Calculated properties

When the (210) facet of CuBe [Pm3̄m] is calculated with r²SCAN, the γ_surf is 2.17 J/m².

We ran r²SCAN on the (110) facet of trirutile CoTa₂O₆ and found that its γ_surf is 1.03 J/m².

When the (101) surface of Cu2SiSeS2 [Cmc21] is calculated with r²SCAN, the γ_surf is 0.46 J/m².

When the (112) facet of TaRh [P4/mmm] is calculated with r²SCAN, the γ_surf is 2.64 J/m².